Sc3Al5O12 (Ia-3d) | DFT (r2SCAN) (remark: with most of the surface rearranged) | weighted surface energy γ̄ (Wulff shape) 1.80 J/m² | flatness of the Wulff construction 1 | particle elongation (Gibbs–Wulff construction) 1 | particle sphericity from the Wulff construction 0.95 | E_f of a 5 nm nanoparticle -3.347 eV atom⁻¹
HfCu2As2 (P-3m1), (01-11) surface, slab: large | RPBE | NH3 adsorption energy (RPBE) -0.77 eV
BaBAsO5 (P3221), neutral B vacancy | DFT (r2SCAN) | change in net magnetic moment per vacancy 1 μ_B
CsIn2Te4 (No. 97) | r²SCAN+rVV10 (remark: the magnetic order is undecided) | net magnetization 0.13 μ_B/atom
ScHfFe3Al (No. 186) | DFT (r2SCAN) | crystallographic density Dx 7.71 g/cm^3 | ΔE vs. competing phases 20 meV atom⁻¹ | E_coh 4.96 eV atom⁻¹ | DOS at the Fermi level 0.52 per eV per atom
Na6WSiS8 (No. 82) | DFT (r2SCAN) | net magnetization 0.00 μ_B/atom
Rb2CdSiTe4 (No. 121) | hybrid DFT (HSE06) | calculated band gap 1.97 eV
Cd14TiTe16 (No. 113) | hybrid DFT (HSE06) | calculated band gap 1.55 eV
MgIr2Al (No. 123) | DFT (r2SCAN) | formation energy -0.77 eV atom⁻¹
FePtGa (No. 194) | DFT (r2SCAN) | modulus of elasticity in shear 42 GPa | elastic modulus (E) 116 GPa
Pd2GeSb (No. 11) | DFT (r2SCAN) | modulus of elasticity in shear 26 GPa | elastic modulus (E) 73 GPa
MoSn15Ge16Si32 (No. 81), (0 0 1) surface | DFT (r2SCAN) (remark: may be polar) | surface energy per unit area 1.00 J/m²
TlHo2(AsO4)3 (Fddd) | r²SCAN+rVV10 | bulk modulus B 145 GPa
diamond cubic Si (Fd-3m) | G0W0@r²SCAN | calculated minimum direct band gap (G0W0+SOC) 3.39 eV | calculated ΔEg (direct minus fundamental, SOC-corrected G0W0) 2.07 eV
PaPt2In (P63/mmc) | DFT (r2SCAN) | V/N 20.4 Å3/atom
Ag3SbS4 (No. 5) | r²SCAN+rVV10 | crystallographic density Dx 5.14 g/cm^3 | ΔE vs. competing phases 36 meV atom⁻¹ | E_coh 3.21 eV atom⁻¹
CuAu-I-type GaSb0.5As0.5 | G0W0 with spin-orbit coupling | calculated band gap 0.51 eV [lab value: GaSb0.5As0.5 (alloy, F-43m): band gap 0.81 eV]
ThFe2SiC (No. 63) | DFT (r2SCAN) | net magnetization 0.00 μ_B/atom
Co3SbTe2 (Cmcm), (021) surface | DFT (r2SCAN) | WF 4.74 eV
SrMnHf2S6 (No. 12), neutral sulfur-site vacancy (V(S)), S-rich | DFT (r2SCAN) | formation enthalpy 4.26 eV
PbLa2Sb2Te3 (No. 129) | r²SCAN+rVV10 | V/N 31.6 Å3/atom
MnGa15As15Te (No. 160) | DFT (r2SCAN) | max. atomic moment 4.11 μ_B | μ0M 0.00 T | lowest energy among non-FM spin configurations, referenced to FM -2 meV per magnetic atom
Rb4Si5O12 (No. 81) | r²SCAN+rVV10 | V/N 15.9 Å3/atom
K3AsTe3 (P213) | r²SCAN+rVV10 | modulus of elasticity in shear 7 GPa | elastic modulus (E) 17 GPa